Simulation summary

Q: What does ωB97M-V//ωB97X-D3(BJ) give for the fragmentation of gaseous CoCl₂(NH₃)⁺ to CoCl(NH₃)⁺ and a neutral Cl atom (remark: not checked against measurements)?
A: The ΔE of dissociation at 0 K is 1.69 eV.

Q: What does CCSD(T)-corrected RPA+rSE//r2SCAN+rVV10 give for SiH4 adsorbed on α-cristobalite SiO2(101) with 4.9 F per nm² (coverage 0.61 per nm², intact) (remark: not checked against measurements)?
A: The E_ads (negative for stable adsorption) is -0.16 eV.

Task: estimate the r2SCAN+rVV10//rev-vdW-DF2 result for Si₂H₆* dissociation to 2 SiH₃* on Mo(110) pre-covered with 10.7 F atoms/nm² (1.12 nm² of surface per periodic cell) (remark: the same calculation in rev-vdW-DF2 missed its lab check on clean surfaces' barriers; the layer has a lower arrangement that the search missed; any barrier to entering the layer is left out; only an estimate, as no saddle converged; further bonds break past the saddle).
Answer: transition-state level on the energy profile, with the gas-phase reactant as zero -0.69 eV

Q: What does HSE06 hybrid DFT give for H interstitial in amorphous Ga₂O₃ (simulation cell of 180 atoms, sample ID 1) (remark: a learned potential made the glass; not checked against measurements; the RPA puts such levels lower in energy)?
A: The E_CBM − ε(+1/-1) for the lowest-energy site at each q (hydride only at q = -1) is -0.26 eV and the depth of the thermodynamic transition level ε(+1/-1) below the CBM, using the most stable site for each charge is -0.12 eV.

Q: What does r2SCAN meta-GGA give for a titanium interstitial defect in Ge-I (μ_tot(q = +2) = 2 μB, μ_tot(q = +1) = 3 μB) (remark: one charge would lose its carrier to a band; such energies were too low in their lab check)?
A: The vertical emission energy for radiative capture of an electron by the defect in charge state +2 is 0.45 eV.

Task: estimate the DFT (PBEsol) result for monoclinic (P21/c) Hf₀.₅Zr₀.₅O₂ with La on 6.25% and Sc on 6.25% of cation sites and compensating vacancies on 3.12% of O sites (fully relaxed, single Hf₁₄Zr₁₄La₂Sc₂O₆₂ SQS) (remark: not checked against measurements).
Answer: shortest edge length of the pseudo-cubic unit cell 5.155 angstrom, median of the three pseudocubic lattice parameters 5.205 angstrom and largest pseudocubic lattice parameter 5.290 angstrom

Q: What does r2SCAN+rVV10//rev-vdW-DF2 give for AlHCl2 adsorbed on Cu(111) (remark: the same calculation in rev-vdW-DF2 missed its lab check)?
A: The adsorption energy (negative values indicate binding) is -1.88 eV and the E_form (ref. Al(s), HCl(g), H₂(g)) is -3.55 eV.

Q: What does r2SCAN meta-GGA give for polar orthorhombic (Pca21) HfO₂ with Sr on 3.12% of the cation sites and compensating vacancies on 1.56% of the O sites ((001) film, -3% biaxial strain, one Hf₃₁SrO₆₃ SQS) (remark: not checked against measurements)?
A: The unit-cell parameter a is 5.101 angstrom, the cell length b is 4.884 angstrom and the cell length c is 5.185 angstrom.

Q: What does CCSD(T)//ωB97X-D3(BJ) give for the addition reaction WO₂Cl₂ + BH₃ → WH(O)(BH₂O)Cl₂ in the gas phase (remark: not checked against measurements; its basis overbinds saddles with such heavy atoms, so the barrier is probably too low)?
A: The singlet TS enthalpy at 298 K with respect to the isolated reactants (step 2 of 2) is -63.3 kJ/mol.

Task: estimate the r2SCAN+rVV10//rev-vdW-DF2 result for cleavage of hydrogen from surface-bound CH₃NH₂, with CH₂NH₂ and H both staying adsorbed, on C54-TiSi₂(111) terminated by silicon (remark: not checked against measurements).
Answer: ΔE_rxn (species adsorbed separately) 0.23 eV

Task: estimate the r2SCAN ΔSCF on r2SCAN+rVV10 geometries result for a Cl atom (bonded to Al; accepting an H bond from O) of intact adsorbed AlMe2Cl on 4H-SiC(0001), with one OH on each top Si atom (coverage 1.02 per nm²) (remark: its lab check passed, but had no case like this; an idealized termination).
Answer: Cl 2p3/2 XPS binding energy referred to the vacuum level of the surface before adsorption and calibrated to a single measured peak 203.23 eV

Q: What does RPBE//rev-vdW-DF2 give for SiH₃SiH₂/HfSi(210) (Si termination, lattice parameters b < c < a) (remark: the same calculation in rev-vdW-DF2 missed its lab check)?
A: The reaction energy of formation from gaseous SiH₄ and gaseous H₂ is -0.88 eV.

Task: estimate the LC-ωPBE-D3(BJ)/SMD//B3LYP-D4 result for the aqueous-phase breaking of the Ge-H bond of Ge(OH)₃-H by the F⁻ ion (associative alternative to the lowest reaction path identified, at 1 M etchant with 3 more explicit waters) (remark: this method missed its lab check; ωB97M-V's barriers for Ge and SiGe are far above those from measured etch rates).
Answer: Gibbs free energy barrier at 25 °C (largest rise from the reactants or any preceding minimum) 167.3 kJ/mol

Task: estimate the HSE06 hybrid DFT result for a phosphorus atom occupying a selenium lattice site in zinc blende ZnSe (F-43m) (remark: the host's gap may be too narrow; not checked against measurements).
Answer: trap level E_t − E_v (0/−1) 0.42 eV and trap depth E_c − E_t (0/−1) 2.00 eV
In the lab, ZnSe (F-43m) shows a defect level above the valence band of 0.68 eV (for P, acceptor) and a defect level above the valence band of 85 meV (for P, acceptor, shallower of two listed levels).

Q: What does r2SCAN+rVV10 give for a free-standing (110) film of 8 cation layers cut from polar orthorhombic (Pca21) ZrO2 (polar axis c, bare) (remark: not checked against measurements)?
A: The E_surf (mean of both faces) is 1.89 J m⁻², the ΔE vs. bulk monoclinic (P21/c) is 581.4 meV per cation, the energy of the parent bulk crystal relative to the bulk monoclinic (P21/c) phase is 34.8 meV per cation and the absolute electrostatic potential energy difference between the vacuum regions on either side of the slab is 0.00 eV.

Q: What does DD-r2SCAN give for a titanium atom occupying a silicon lattice site in Si₂N₂O (Cmc2₁) (lowest-energy structure taken separately for each charge) (remark: the supercell may bias an open shell's anisotropy; not checked against measurements)?
A: The lowest principal value of the elastic dipole tensor for q = -1, E_F = E_VBM (positive = expansive) is 6.8 eV, the intermediate principal component of the defect elastic dipole in charge state -1, Fermi energy at the valence-band maximum, positive for a defect that expands the host is 13.5 eV and the highest principal component of the elastic dipole tensor, P_max (charge state -1, Fermi level at the valence band maximum, positive for expansion of the host) is 18.2 eV.

Q: What does r2SCAN meta-GGA give for an interstitial Y atom in OSG (SiCOH) with two methyl groups per three Si atoms (q = +1, ensemble mean over amorphous models, lowest-energy site in each) (remark: the glass is a bond-switching model)?
A: The net Bader charge of Y is 2.24 e and the net magnetic moment (spin) is 0 μ_B.

Task: estimate the PBE0-D3(BJ)//ωB97X-D3(BJ) result for the reaction PtOBr(g) + e⁻ → PtBr⁺(g) + O⁻(g) + e⁻ (remark: not checked against measurements; a ground state's spin is unsure).
Answer: thermochemical threshold E_th(0 K) 11.76 eV

Task: estimate the HSE06 on r2SCAN geometries result for a Zn atom (bonded to 4 O; 2.81 Å from the defect) at interstitial H (charge -1; as a hydroxyl; nearest metals Zn at 2.3 Å, In at 2.4 Å, Zn at 2.4 Å, Zn at 2.5 Å and Zn at 2.8 Å) in non-crystalline InGaZnO₄ (remark: such values missed their lab check; a learned potential made the glass; it may ionize in a larger cell; metals trap two of the electrons, and in HSE06 such forms are almost never as stable as charge +1; includes a lasting rearrangement of the glass).
Answer: QCC C_Q for Zn-67 18.2 MHz

Task: estimate the ωB97X-D3(BJ) result for the transition state of the gas-phase oxygen transfer Ir(MeCp) + N2O → IrO(MeCp) + N2 (triplet pathway).
Answer: r_N–O (breaking bond) 1.52 angstrom, N-O Mayer bond order (breaking bond) 0.80, Ir···O separation in the nascent bond 1.99 angstrom and Mayer bond order between the bond-forming Ir and O atoms 0.75

Q: What does ωB97X-D3(BJ) give for the transition state of the gas-phase reaction Si(CH3)3(NHSi(CH3)3) + Si(CH3)(OSiH3)3 → Si(CH3)4 + Si(CH3)3(NHSi(OSiH3)3) (singlet path; second reactant: a molecular model of a methyl; surface modeled: a low-k organosilicate)?
A: The absolute value of the imaginary frequency is 278 cm-1 and the Σq_Hirshfeld (atoms of reactant 1) is 0.16 e.

Q: What does r2SCAN meta-GGA give for C on Al's site next to Cl on O's site in alpha-Al2O3 (R-3c) (charge +2) (remark: such values missed their lab check, which had only other elements)?
A: The initial-state Al 2p core-level binding-energy shift relative to the perfect crystal, averaged over 2 atoms 2.8 Å from the defect center is 1.15 eV and the Al 2p E_B(defective) − E_B(pristine) in the initial-state picture for an atom 4.2 Å from the defect centre is 0.58 eV.

Task: estimate the B2GP-PLYP-D3(BJ)//ωB97X-D3(BJ) result for gaseous TiMe4 (name: tetramethyltitanium) (remark: not checked against measurements).
Answer: adiabatic ionization energy (rearranged cation) 7.21 eV, vertical first electron affinity 0.05 eV, adiabatic electron affinity (EA_a) 0.60 eV and vertical detachment energy of the anion 0.92 eV

Q: What does r2SCAN meta-GGA give for a ruthenium interstitial defect in polar orthorhombic HfO₂ (Pca2₁) (most stable configuration on the diffusion path) (remark: a rival form or path lies close; the supercell may bias an open shell's anisotropy; not checked against measurements)?
A: The lowest principal value of the elastic dipole tensor for q = +1, E_F = E_VBM (positive = expansive) is 19.3 eV, the intermediate principal component of the defect elastic dipole in charge state +1, Fermi energy at the valence-band maximum, positive for a defect that expands the host is 21.9 eV and the highest principal component of the elastic dipole tensor, P_max (charge state +1, Fermi level at the valence band maximum, positive for expansion of the host) is 29.9 eV.

Q: What does scalar-relativistic r2SCAN give for the Pb + Bi system (two neutral atoms in free space) (putative electronic ground state)?
A: The energy of the next electron configuration found above the lowest at 0.45 Å separation is 0.25 eV, the energy of the next electron configuration found above the lowest at 0.5 Å separation is 0.40 eV, the energy of the next electron configuration found above the lowest at 0.8 Å separation is 0.60 eV, the energy of the next electron configuration found above the lowest at 0.9 Å separation is 0.33 eV, the energy of the next electron configuration found above the lowest at 2.2 Å separation is 0.73 eV and the energy of the next electron configuration found above the lowest at 2.4 Å separation is 0.18 eV.

Task: estimate the LAK on r2SCAN geometries result for Si₃Ge:As (P-4m2, [As] = 1.9×10²⁰ cm⁻³, 1.56% of Ge sites) (ordered alloy phase, periodic dopants in the neutral charge state, undoped r2SCAN lattice vectors, spin-orbit effects omitted) (remark: not checked against measurements; the sampled k-points may miss some valleys).
Answer: Fermi level relative to the conduction band minimum of the undoped host at the same electron concentration with a jellium background 0.200 eV

Q: What does scalar-relativistic r2SCAN give for the Xe + Os system (two neutral atoms in free space) (lowest state found, V(r)/(Z_1Z_2e²/4πε_0r)) (remark: not checked against measurements; lacks spin-orbit coupling, which matters here)?
A: The interatomic screening function at 3.25 Å separation is -2.99e-06.

Q: What does r2SCAN meta-GGA give for a Zn atom (bonded to 4 O; 3.56 Å from the defect) at an O vacancy (charge 0; the missing O was bonded to 3 Ga; nearest metals Ga at 1.5 Å, Ga at 1.9 Å, Ga at 2.5 Å, Ga at 3.1 Å and Ga at 3.5 Å) in non-crystalline Ga-Zn oxide of metal composition Ga:Zn = 5:1 (remark: such values missed their lab check; a learned potential made the glass; the sign means little, as η is near 1)?
A: The QCC C_Q for Zn-67 is -24.1 MHz and the quadrupolar asymmetry parameter η_Q is 0.95.

Task: estimate the r2SCAN+rVV10 result for a Cl atom (bonded to Si, and to Ru of the surface; Cl-Si 2.39 Å, Cl-surface Ru 2.41 Å; one of 2 alike) of intact adsorbed Si2Cl6 on O(2×2)/Ru(0001) surface with hcp-site O at 1/4 ML coverage (θ = 0.99 nm⁻²) (remark: at best metastable, as a reacted form is lower).
Answer: z − z(top heavy atom of the adsorbate-free surface) 1.2 angstrom

Task: estimate the ωB97M-V//ωB97X-D3(BJ) result for the gas-phase dissociation Mo(OAc)3 → Mo(OAc)2 + OAc (remark: not checked against measurements).
Answer: bond dissociation energy at 0 K 4.29 eV

Q: What does optB88-vdW//rev-vdW-DF2 give for the reaction Ir(EtCp)(CO)2* + O* → Ir(CO)2* + cyclo[C(CH2CH3)(O)CHCHCHCH]* on Ir(111) (remark: this method puts whole depositions too far uphill)?
A: The ΔE_rxn (species adsorbed separately) is 0.18 eV.

Q: What does r2SCAN meta-GGA give for Mo substituting for Si at the coincidence interface of tetragonal MoSi2(110) with β-Si3N4(0001) (substituting on the most compressed Si site, one antisite atom per 0.53 nm², matched at 3:1 surface cells, rotated by 29.9°, Si3N4 strained by 3.1% and 2.8%) (remark: not checked against measurements; an idealized interface, with no sites tried inside the Si3N4)?
A: The segregation energy relative to a substitutional site in bulk MoSi₂ (negative = favorable segregation) is -3.35 eV.